{"compound": "cadmium telluride (CdTe)", "space_group": "#216", "system": "nitrogen on the tellurium sublattice at the Te-core 30° Shockley partial dislocation, b = (1/6)⟨112⟩, line along ⟨110⟩, gliding on (111), most stable core structure found, 18.5 Å of dislocation line per defect", "method": "DFT-r2SCAN", "remark": "this method missed its lab check in Si; includes the potential of a charged line, which depends on the cell", "defect–dislocation binding energy (>0 attractive), Fermi level 57% up the band gap, core charge +1, bulk charge -1 [eV]": 0.21, "E_b to the dislocation (q = -1, E_b > 0 attractive) [eV]": -0.11}
{"compound": "aluminum arsenide (AlAs)", "space_group": "#216", "system": "carbon on the arsenic sublattice at the As-core 90° Shockley partial dislocation, Burgers vector 1/6⟨112⟩, line along ⟨110⟩, glide plane (111), core structure: glide set, with the double-period reconstruction, one defect per 16.1 Å of line", "method": "dielectric-dependent r2SCAN hybrid on r2SCAN geometries", "remark": "the same calculation in r2SCAN missed its lab check in Si; includes the potential of a charged line, which depends on the cell", "E_b to the dislocation (q = -1, E_b > 0 attractive) [eV]": 1.02}